Computed values

| compound | symmetry | method | result | experiment |
|---|---|---|---|---|
| Ti-W compound Ti3W | P63/mmc | DFT-r2SCAN | D_calc 8.13 g/cm³; decomposition energy ΔEd (compound minus competing phases) 222 meV atom⁻¹; cohesive energy of the solid 5.31 eV/atom; D(EF) 1.65 per eV per atom | - |
| KBiO2 | C2/c | r²SCAN+rVV10 | D_calc 6.31 g/cm³; decomposition energy ΔEd (compound minus competing phases) -46 meV atom⁻¹; cohesive energy of the solid 3.84 eV/atom | - |
| NbS2 (niobium disulfide) | P63mc | rev-vdW-DF2 | D_calc 4.49 g/cm³; decomposition energy ΔEd (compound minus competing phases) 42 meV atom⁻¹; D(EF) 0.61 per eV per atom | NbS2 (phase not stated): density = 4.6 g/cm³ |
| CaAg2(O2)Br2 | C2/m | r²SCAN+rVV10 | D_calc 5.53 g/cm³; decomposition energy ΔEd (compound minus competing phases) 139 meV atom⁻¹; cohesive energy of the solid 3.52 eV/atom | - |